r2SCAN+rVV10 and HSE06 predicts that tetragonal AgMn₂InSe₄ [#121] has a frequency of the most intense IR-active phonon of 225 cm^-1, an integrated intensity of the strongest infrared absorption band of 394 km/mol, a total IR intensity of 1197 km/mol and a max. polar LO freq. of 251 cm^-1.